Computed values

1. MgCd3Hg4Te8 (Pm), neutral Te vacancy (site 6 of 8), 32-atom cell, from the pure elements: HSE06 hybrid DFT (remark: doubtful: it includes the strain energy of another functional's geometry) formation enthalpy 2.28 eV
2. ScLa3Sr3Se8 (R-3m), neutral vacancy on the Se sublattice (V_{Se}) (6-fold site), pure-element reservoirs, 30-atom supercell: r2SCAN meta-GGA formation enthalpy 5.20 eV
3. ordered Rb0.5K0.5SrI3 (R3), neutral Ar at an interstitial site (Ar_{i}), pure-element reservoirs, 30-atom supercell: AM05 (remark: doubtful: it includes the strain energy of another functional's geometry) formation enthalpy 0.46 eV
4. ordered W1.5Mo1.5Al (R32), neutral Al-on-Mo antisite (Al_{Mo}), pure-element reservoirs, 32-atom supercell: DFT (PBEsol) formation enthalpy 1.07 eV
5. ordered Sr0.25Ca0.75Zn2 (Cm), neutral vacancy on the Zn sublattice (V_{Zn}) (site 2 of 4), pure-element reservoirs, 36-atom supercell: DFT-LDA (remark: doubtful: it includes the strain energy of another functional's geometry) formation enthalpy 1.68 eV
6. InSbSTe2 (P1), neutral Sb-on-S antisite (Sb_{S}) (6-fold site), pure-element reservoirs, 30-atom supercell: rVV10 formation enthalpy 1.37 eV
7. HfAt4 (P-1), neutral vacancy on the At sublattice (V_{At}) (2-fold site), supercell size: 30 atoms, chemical potential limit: Hf-rich: rVV10 formation enthalpy 1.74 eV
8. SnZnKCs (Ama2), neutral vacancy on the Sn sublattice (V_{Sn}), pure-element reservoirs, 32-atom supercell: DFT-LDA (remark: doubtful: it includes the strain energy of another functional's geometry) formation enthalpy 1.85 eV
9. ordered Sn0.0625Ge0.75Si0.1875 (Pm), neutral Ge-on-Si antisite (Ge_{Si}) (site 3 of 3), pure-element reservoirs, 32-atom supercell: PET-OMat-S (machine-learned potential) formation enthalpy -0.06 eV
10. SnNb2Ti (P42/mmc), neutral vacancy on the Sn sublattice (V_{Sn}), pure-element reservoirs, 32-atom supercell: r2SCAN meta-GGA formation enthalpy 4.41 eV
11. CrV4 (R-3m), neutral vacancy on the Cr sublattice (v_{Cr}), supercell size: 35 atoms, chemical potential limit: V-rich: vdW-DF2 (remark: doubtful: it includes the strain energy of another functional's geometry) formation enthalpy 2.05 eV
12. Cu4LaCa2Si4 (Immm), neutral vacancy on the Cu sublattice (V_{Cu}) (3-fold site), pure-element reservoirs, 33-atom supercell: DFT-LDA (remark: doubtful: it includes the strain energy of another functional's geometry) formation enthalpy 1.27 eV
13. Al5In2As7 (Cm), neutral As-on-In antisite (As_{In}) (site 2 of 2), pure-element reservoirs, 42-atom supercell: r²SCAN+D4 formation enthalpy 2.05 eV
14. Na2B2Se7 (P-1), neutral O at an interstitial site (O_{i}), pure-element reservoirs, 44-atom supercell: r2SCAN meta-GGA formation enthalpy -1.33 eV
15. In3Ru2Sc3 (P31m), neutral vacancy on the Sc sublattice (V_{Sc}), pure-element reservoirs, 24-atom supercell: MACE-MPA-0 (machine-learned potential) formation enthalpy 2.95 eV
16. ZrPdAs (P63/mmc), neutral Zr vacancy (site 1 of 2), 36-atom cell, from the pure elements: PET-MAD-S 1.6 (machine-learned potential) formation enthalpy 2.14 eV
17. CdPb5Se3Te3 (Pmm2), neutral Te-on-Pb antisite (Te_{Pb}) (site 1 of 5), pure-element reservoirs, 24-atom supercell: SevenNet-0 (machine-learned potential) formation enthalpy 1.47 eV
18. SrPbTeO6 (P312), neutral Sr interstitial, 27-atom cell, from the pure elements: r2SCAN meta-GGA formation enthalpy -3.57 eV
19. ordered Sc7Hf0.5Ti0.5 (Amm2), neutral native Ti interstitial (Ti_{i}), pure-element reservoirs, 32-atom supercell: HSE06 hybrid DFT (remark: doubtful: it includes the strain energy of another functional's geometry) formation enthalpy 0.95 eV
20. Fe2MnScC (P4/mmm), neutral Sc-on-Mn antisite (Sc_{Mn}), pure-element reservoirs, 40-atom supercell: r2SCAN meta-GGA (remark: doubtful: it includes the strain energy of another functional's geometry) formation enthalpy 1.49 eV
21. FeLa2LiO6 (R-3), neutral vacancy on the La sublattice (V_{La}), pure-element reservoirs, 40-atom supercell: r2SCAN meta-GGA (remark: not the ground state) formation enthalpy 13.78 eV
22. Zn8AuMg3 (Cm), neutral Zn-on-Mg antisite (Zn_{Mg}) (next to 1 Au, 3 Mg and 12 Zn), pure-element reservoirs, 36-atom supercell: r²SCAN+SOC (remark: doubtful: it includes the strain energy of another functional's geometry) formation enthalpy 0.73 eV
23. In2CuAu8 (Immm), neutral native Cu interstitial (Cu_{i}), pure-element reservoirs, 33-atom supercell: r2SCAN meta-GGA formation enthalpy 0.26 eV
24. TaHf3S4Se4 (Cm), neutral vacancy on the Se sublattice (V_{Se}) (site 1 of 4), pure-element reservoirs, 24-atom supercell: HSE06+D3(BJ) (remark: doubtful: it includes the strain energy of another functional's geometry) formation enthalpy 4.30 eV
25. In3Cu8Mg (P3m1), neutral vacancy on the In sublattice (V_{In}) (next to 12 Cu, 3 In and 1 Mg), pure-element reservoirs, 36-atom supercell: PET-OMAD-S (machine-learned potential) formation enthalpy 1.26 eV
26. PdIr3Ca2Ge4 (P-4m2), neutral Pd-on-Ca antisite (Pd_{Ca}), pure-element reservoirs, 30-atom supercell: DFT (PBEsol) formation enthalpy 2.30 eV
27. Al3Ga3InAs7 (R3m), neutral Al-on-As antisite (Al_{As}) (site 3 of 7), pure-element reservoirs, 42-atom supercell: r2SCAN meta-GGA formation enthalpy 2.91 eV
28. Ru3P2 (P-3m1), neutral Ru-on-P antisite (Ru_{P}), supercell size: 30 atoms, chemical potential limit: P-rich: GAM (remark: doubtful: it includes the strain energy of another functional's geometry) formation enthalpy 5.02 eV
29. Zn6S2SeTe3 (Cm), neutral vacancy on the Zn sublattice (V_{Zn}) (site 6 of 6), pure-element reservoirs, 36-atom supercell: HSE06 hybrid DFT (remark: doubtful: it includes the strain energy of another functional's geometry) formation enthalpy 3.00 eV
30. YBaB12 (Fm-3m), neutral native Y interstitial (Y_{i}), pure-element reservoirs, 56-atom supercell: MS0 (remark: doubtful: it includes the strain energy of another functional's geometry) formation enthalpy 4.84 eV
31. Ba3Au2Ge4 (C2/m), neutral Ge vacancy (next to 2 Au and 1 Ge), 27-atom cell, from the pure elements: r2SCAN meta-GGA formation enthalpy 1.58 eV
32. zinc blende MgS, neutral vacancy on the Mg sublattice (V_{Mg}), supercell size: 54 atoms, chemical potential limit: Mg-rich: MACE-MPA-0 (machine-learned potential) formation enthalpy 5.01 eV